Computed values

* ZrRuGe2 (Pbam, no. 55): r²SCAN volume 16.4 Å3/atom
* Pd6Zn5Sb (Cmmm): r²SCAN volume 14.7 Å3/atom
* SrCuCoF6 (C2, no. 5): r²SCAN+U volume 14.2 Å3/atom
* Sc4PdIn3 (P4/mmm, no. 123): r²SCAN volume 21.3 Å3/atom
* Ta3WB4 (Pm, no. 6): r²SCAN volume 11.0 Å3/atom
* CaMg3Sn2 (C2/m, no. 12): r²SCAN volume 26.1 Å3/atom
* Sr6SbP2I3 (C2/m, no. 12): r²SCAN+rVV10 volume 35.9 Å3/atom
* Sc4Ag3In (R-3m, no. 166): r²SCAN volume 20.6 Å3/atom
* La2RhGa4Sn2 (I4/mmm, no. 139): r²SCAN volume 21.9 Å3/atom
* Y2ZnGa3 (Imm2, no. 44): r²SCAN volume 20.2 Å3/atom
* VPd9Cu2 (P4/mmm, no. 123): r²SCAN volume 14.3 Å3/atom
* Pt9AgSn2 (P4/mmm, no. 123): r²SCAN volume 16.1 Å3/atom